r²SCAN+rVV10 with HSE06 band edges predicts that I replacing Se in CsAs2Se3 (Pnma) (Wyckoff site 4c, atomic coordinates 0.09, 0.25, 0.59) has a transition level above valence band (+1/0) of 1.21 eV, a transition level below conduction band (+1/0) of 0.87 eV, a transition level above valence band (0/-1) of 1.35 eV and a transition level below conduction band (0/-1) of 0.73 eV.

HSE06 gives C on N's site next to Si on Al's site in wurtzite AlN (P63mc) a transition level above valence band (+2/+1) of 0.06 eV, a transition level below conduction band (+2/+1) of 5.54 eV, a transition level above valence band (+1/0) of 0.94 eV and a transition level below conduction band (+1/0) of 4.66 eV.

r²SCAN+rVV10 with HSE06 band edges gives Rb on the Pd site in Pd3Rb2Se4 (Fddd) (8a site at (0.12, 0.12, 0.12)) a unpaired electrons (charge 0) of 1 and a unpaired electrons (charge -1) of 0.00.

r2SCAN gives the (0001) facet of SnPtSc (P-62c) (terminated by a half-occupied layer of Pt, with 3 Sn beneath) a work function of 4.60 eV.

r²SCAN with HSE06 band edges gives F on O's site in CaGe4O9 (C2) (site 4c at 0.22 0.67 0.4, in the growth that favours it most) a formation energy with Fermi level at valence band top (charge +1) of -2.38 eV and a formation energy with Fermi level at valence band top (charge -1) of 5.36 eV.

r²SCAN with HSE06 band edges predicts that La replacing Sr in SrAs2O6 (P-31m) (in the growth limit that most favours this defect) has a formation energy with Fermi level in mid gap of -0.22 eV.

HSE06 gives the Mg-Ti pair (Mg_Hf–Ti_Hf) in monoclinic HfO2 (P21/c) (remark: shallow levels aren't counted) a highest stable charge of 0 e.

r²SCAN+rVV10 gives the (1-10) facet of C2H6K3O8P (P-1) (terminated by H (out of HO), with a half-occupied layer of H2O2, O (out of HO), H (out of HO), K, a half-occupied layer of H2O2, KH, O (out of HO) and O beneath) a filled surface states above valence top of 0.27 eV and a tensile surface stress averaged over directions of 0.5 N/m.

HSE06 gives the (001) facet of UNiSr2O6 (P21/c) (terminated by 2 O, with NiU beneath, from the bulk band edges) an electron affinity of 1.73 eV.

r2SCAN predicts that the (001) surface of U2SbN2 (I4/mmm) (ending in half a plane of Sb over U) has a moment within spheres of topmost atoms (U) of 1.35 μB.

HSE06 gives the (110) facet of half-Heusler RhHfSb (RhHfSb-terminated, with RhHfSb beneath, from the bulk band edges) an electron affinity of 2.84 eV.

r2SCAN gives the (10-14) facet of InScF6 (R-3) (terminated by 2 F, with ScInF2 beneath) an outer atoms move out from slab middle (F) of 0.38 Å.

r2SCAN predicts that a neutral Mo-site vacancy in Mo2Cu3O9 (P-1) (2i site at (0.44, 0.33, 0.29), Mo-rich conditions) has a unrelaxed formation energy of 16.26 eV and a change of net moment of 0.0 μB.

r2SCAN gives the (001) facet of GeV4Se8 (I-4m2) (terminated by 4 Se, with 2 V beneath) a moment within spheres of topmost atoms (V) of 1.66 μB.

r2SCAN gives interstitial O next to interstitial O in beta-Ga2O3 (C2/m) (remark: O_i–O_i(-4) may not be converged) a transition level above valence band (-2/-4) of 2.92 eV.

r2SCAN predicts that MgCr3S6O24 (R3) has a volume of 12.4 Å³/atom.

r²SCAN with HSE06 band edges predicts that Si replacing Ga in GaCdON (Pca21) (atomic chemical potentials pinned by the products of host decomposition) has a formation energy with Fermi level in mid gap of -0.47 eV.

HSE06 gives the C-vacancy pair (C_Al–V_Al) in α-Al2O3 (R-3c) (remark: C_Al–v_Al(-5) may not be converged; the host may rearrange around C_Al(-2); v_Al can rearrange into a lower defect) a binding energy (positive if they attract) (C_Al(-2) + v_Al(-3) → C_Al–v_Al(-5)) of -1.26 eV.

r2SCAN gives the (10-10) facet of CuGd3SiS7 (P63) (S-terminated, with S and Gd beneath, from the bulk band edges) an electron affinity of 3.87 eV.

r²SCAN+rVV10 gives the (010) surface of KCaBr3 (Pnma) (ending in KBr over Br and, on the other side, ending in Br over Ca) a mean surface energy of 0.31 J/m² and a mean tensile surface stress averaged over directions of 0.2 N/m.

RPA+ on r²SCAN's orbitals predicts that Zn hopping between interstitial positions in CdTe (charge state +2) (remark: this method missed its lab check) has a migration barrier (in all three dimensions) of 0.76 eV.

r2SCAN gives the (010) facet of Nb7P4 (C2/m) (Nb7P4-terminated, with Nb7P4 beneath) a work function of 3.92 eV.

r2SCAN gives the (111) facet of NiYB4 (I4/mmm) (terminated by 3 B, with 4 B beneath) an outer atoms move out from slab middle (B) of -0.18 Å.

r²SCAN+rVV10 predicts that Nb2SiTe4 (P21/c) has an exfoliation energy of 20.7 meV/Å², an exfoliation energy of 74 meV/atom and a layer ionisation energy of 4.83 eV.